Computed values

1. Y3AlInN5 (space group Imm2): SevenNet-0 (machine-learned potential) (remark: doubtful: the cell and its end members may not have kept one structure) ΔE_mix vs. Immm Y3In2N5 and Immm Y3Al2N5 1.170 meV per atom